## non-crystalline GeSe$_2$, reaction Se-Se + H2S → Se-SH + H-Se of one molecule with one Se-Se bond, at one 2.34 Å bond picked for a low transition state and for a low product, with the attacked Se bonded to 1 Se and 1 Ge, and the leaving Se to 1 Se and 1 Ge at an angle of 101° to the bond, at the transition state
r²SCAN+rVV10 results
remark: a learned potential made the glass; other bonds change too; a higher saddle may lie on the way
Bader charge on the attacked Se atom: -0.05 e
leaving Se Bader charge: -0.60 e
Bader charge of the sulfur from the molecule: -0.07 e
atoms-in-molecules (AIM) net charge of the transferred hydrogen: 0.02 e